Calculated properties

With DD-RSH-CAM, we obtain for interstitial W in hexagonal La2O3 (P-3m1) (remark: a lower state may be missing; a further charge may be stable; this method missed its lab check) a highest stable charge of 6 e and a lowest stable charge of 0.00 e. With DD-RSH-CAM, we obtain for an aluminum interstitial defect in 2H-WSe₂ (remark: a lower state may be missing; a further charge may be stable; a charge may not be stable; this method missed its lab check) a highest stable charge of 3 e. With DD-RSH-CAM, we obtain for a chromium-on-hafnium substitution in ordered Hf₀.₅Zr₀.₅O₂ (Cmmm, no. 65) (remark: this method missed its lab check) a highest stable charge of 2 e and a lowest stable charge of -2 e. Calculations on a zirconium-on-indium substitution in hexagonal InN with DD-RSH-CAM (remark: a further charge may be stable; this method missed its lab check) yield a highest stable charge of 1 e and a lowest stable charge of 0.00 e. Calculations on interstitial O in YAl3N4 (Cm) (an ordered alloy) with r2SCAN with HSE06 band edges (remark: a lower state may be missing; a further charge may be stable) yield a highest stable charge of 0.00 e and a lowest stable charge of -2 e. With HSE, we obtain for interstitial Ni in BN (F-43m) (remark: a lower state may be missing; this method missed its lab check) a highest stable charge of 2 e. With DD-RSH-CAM, we obtain for a carbon-on-zirconium substitution in t-ZrO₂ a highest stable charge of 4 e and a lowest stable charge of -4 e. With r2SCAN+rVV10 with HSE06 band edges, we obtain for a hydrogen-on-sulfur substitution in hexagonal CdS (remark: this method missed its lab check) a highest stable charge of 1 e and a lowest stable charge of -1 e. With dielectric-dependent range-separated hybrid r2SCAN, we obtain for Ir substituting for Mo in free-standing monolayer 2H-MoS₂ a highest stable charge of 2 e and a lowest stable charge of -1 e. Calculations on a gallium-on-silicon substitution in zincblende Ge₀.₅Si₀.₅ (F4̄3m, no. 216) with DD-RSH-CAM (remark: this method missed its lab check) yield a highest stable charge of 0.00 e and a lowest stable charge of -1 e. Calculations on a ruthenium-on-aluminum substitution in ordered In₀.₁₂₅Al₀.₈₇₅N (Cm, no. 8) (an ordered alloy, on the 4b site with 4 N neighbours at a mean 1.90 Å) with HSE yield a highest stable charge of 2 e and a lowest stable charge of -2 e. Calculations on Ti on In's site in zinc-blende InAs (F-43m) with HSE (remark: this method missed its lab check) yield a highest stable charge of 1 e and a lowest stable charge of 0.00 e. With HSE, we obtain for a titanium-on-carbon substitution in 4H-SiC (P6₃mc, no. 186) (on the 2b site with 4 Si neighbours at a mean 1.88 Å) (remark: a charge may not be stable; this method missed its lab check) a highest stable charge of 3 e. With r2SCAN with HSE06 band edges, we obtain for a molybdenum interstitial defect in polar orthorhombic HfO₂ (Pca2₁, no. 29) (remark: a lower state may be missing; a further charge may be stable) a highest stable charge of 6 e and a lowest stable charge of 0.00 e. With HSE, we obtain for N on Se's site in free-standing monolayer 2H-MoSe2 a highest stable charge of 0.00 e and a lowest stable charge of -1 e. Calculations on a molybdenum interstitial defect in zincblende GaP (F4̄3m, no. 216) with HSE (remark: a lower state may be missing; this method missed its lab check) yield a highest stable charge of 2 e and a lowest stable charge of 0.00 e.